DFT results

CaZn₂H₃O₃F₃ in Cm, No. 8 was studied in DFT-PBEsol, where its theoretical bandgap equals 3.50 eV.